Calculations on RbBi4Se7 in C2/m with AMSET without the carriers' screening of phonons (r2SCAN's bands fitted to HSE06's, with spin-orbit coupling) yield a relative contribution of polar optical phonons to hole scattering in the pure crystal at 900 K of 93 %, a p-type power factor anisotropy at 900 K (AMSET, best-axis peak over worst-axis value at the same doping) of 10.0, a (S²σ)_max for hole doping along the highest-PF axis (AMSET, T = 900 K) of 7.9 μW/(cm K²), an electrical conductivity σ computed with AMSET for 10¹⁹ cm⁻³ hole doping at 900 K of 1 S/cm and a hole drift mobility μ computed using AMSET at a carrier density of 10¹⁹ cm⁻³ and 900 K of 1 cm²/(V s).

With AMSET without the carriers' screening of phonons (r2SCAN's bands fitted to HSE06's, with spin-orbit coupling), we obtain for orthorhombic iron diboride (FeB2) in Pnma, #62 a relative contribution of polar optical phonons to hole scattering in the pure crystal at 900 K of 95 %, a p-type power factor anisotropy at 900 K (AMSET, best-axis peak over worst-axis value at the same doping) of 1.9, a (S²σ)_max for hole doping along the highest-PF axis (AMSET, T = 900 K) of 117.5 μW/(cm K²), an electrical conductivity σ computed with AMSET for 10¹⁹ cm⁻³ hole doping at 900 K of 17 S/cm and a hole drift mobility μ computed using AMSET at a carrier density of 10¹⁹ cm⁻³ and 900 K of 11 cm²/(V s).

With AMSET without the carriers' screening of phonons (r2SCAN's bands fitted to HSE06's, with spin-orbit coupling), we obtain for rhombohedral Sr2SeS in R-3m, #166 a relative contribution of polar optical phonons to hole scattering in the pure crystal at 900 K of 98 %, a p-type power factor anisotropy at 900 K (AMSET, best-axis peak over worst-axis value at the same doping) of 1.9, a (S²σ)_max for hole doping along the highest-PF axis (AMSET, T = 900 K) of 4.3 μW/(cm K²), an electrical conductivity σ computed with AMSET for 10¹⁹ cm⁻³ hole doping at 900 K of 4 S/cm and a hole drift mobility μ computed using AMSET at a carrier density of 10¹⁹ cm⁻³ and 900 K of 2 cm²/(V s).

With AMSET without the carriers' screening of phonons (r2SCAN's bands fitted to HSE06's, with spin-orbit coupling), we obtain for tetragonal MgCdZn2Te4 in I-42m, #121 a relative contribution of polar optical phonons to hole scattering in the pure crystal at 900 K of 93 %, a p-type power factor anisotropy at 900 K (AMSET, best-axis peak over worst-axis value at the same doping) of 1.1, a (S²σ)_max for hole doping along the highest-PF axis (AMSET, T = 900 K) of 14.6 μW/(cm K²), an electrical conductivity σ computed with AMSET for 10¹⁹ cm⁻³ hole doping at 900 K of 19 S/cm and a hole drift mobility μ computed using AMSET at a carrier density of 10¹⁹ cm⁻³ and 900 K of 12 cm²/(V s).